Compound, Space group, Case, Theory, Result
MoNi4, I4/m, +1.5% biaxial strain in the (001) plane, HSE06, "density of states within about 0.2 eV of the Fermi level 0.586 states/eV per atom; energy relative to the unstrained cell 3.530 meV/atom; mean in-plane stress, positive in tension 3.462 GPa"
CrRh2, P6_3/mmc, -, HSE06, density of states within about 0.2 eV of the Fermi level 0.537 states/eV per atom